Simulation summary

bare α-Al2O3(0001), surface Al atom (bonded to 3 O, and to C of the adsorbate; 0.6 Å above the adsorbate-free surface's top heavy atom; one of 2 alike) beside reacted AlEt3 (split into C2H5Al (on O) and 2 × C2H5 (on Al)), coverage 0.73 per nm²; r2SCAN on r2SCAN+rVV10 geometries (remark: other products may be lower); Bader charge of Al (ground state) 2.42 e; Bader charge of Al (with the core hole, counting its charge) 2.77 e
metathesis reaction TaCl₅ + Si₂H₆ → TaHCl₄ + SiH₃SiH₂Cl in the gas phase; CCSD(T)//ωB97X-D3(BJ) (remark: not checked against measurements; its basis overbinds saddles with such heavy atoms, so the barrier is probably too low); activation enthalpy at 298 K (from separated reactants, singlet path) 75.2 kJ/mol
a single Ru adatom at a B step (with a triangular microfacet), with Ti in every third site of its edge, of Ru(0001); r2SCAN+rVV10 (remark: this method missed its lab check on barriers; the adatom is metastable, as it's lower once it enters or rearranges the surface; the program warned about an electronic state; functionals disagree on its spin; the slab's magnetism may be an artefact; the added element's arrangement is assumed); hopping barrier on the upper terrace 0.604 eV; hopping barrier along the step's foot 0.644 eV; barrier for descending the step by a hop, from its upper edge 0.977 eV; Ehrlich-Schwoebel barrier by a hop (descent saddle less terrace saddle) 0.348 eV; Ehrlich-Schwoebel barrier by exchange (descent saddle less terrace saddle) -0.386 eV
zinc-blende Si₀.₅Ge₀.₅ (F4̄3m, no. 216), interstitial Co, chemically ordered alloy, total spin moment of 2 μ_B in the +1 charge state and 3 μ_B in the 0 charge state; HISS (remark: such values missed their lab check); emission width at 0 K (electron capture at charge +1) 0.04 eV; emission width at 0 K (hole capture at charge 0) 0.05 eV